bare GaN(11-20) surface, reaction Zn (adatom) + Ga (top layer) → Zn (top layer) + Ga (adatom) (incorporation of an adatom), A = 1.14 nm² per surface cell
functional: r2SCAN+rVV10
mean length of the Zn atom's bonds to the host (as an adatom): 2.47 Å
mean length of the Zn atom's bonds to the host (in the top layer): 1.95 Å